When bis(ethylcyclopentadienyl)ruthenium adsorbed on a full inhibitor layer of pentanenitrile (bound by BuCN → C5H8N* + ½ H2; 2.8 per nm²) on clean TiN(100) (surface cell area 1.78 nm²) is calculated with optB88-vdW//r2SCAN+rVV10 (remark: not checked against measurements), the molecular adsorption energy (negative if bound) is -1.09 eV.
When the reaction C6H9* + H2O → BuCCH + OH* at a full inhibitor layer of 1-hexyne (bound by BuCCH → C6H9* + ½ H2; 6.1 per nm²) on bare Cu(111) surface (in-plane cell area 1.48 nm², pressure of the gas 10 Pa) is calculated with transition-state theory on rev-vdW-DF2//r2SCAN+rVV10 (remark: r2SCAN+rVV10 missed its lab check on layers' densities and losses; includes a rearrangement of the surface; other bonds change too), the base-10 logarithm of the per-site net rate in s⁻¹ at 150 °C, assuming no competing reactions is -9.5, the base-10 logarithm of the per-site net rate in s⁻¹ at 250 °C, assuming no competing reactions is -6.8, the base-10 logarithm of the per-site net rate in s⁻¹ at 350 °C, assuming no competing reactions is -5.5 and the base-10 logarithm of the per-site net rate in s⁻¹ at 450 °C, assuming no competing reactions is -4.8.